Calculated properties

## FeCu4S4 [I-42m], Sn substituting for Fe, 1 in 4
PET-OMat-S (machine-learned potential) results
substitution energy E_sub: 1.61 eV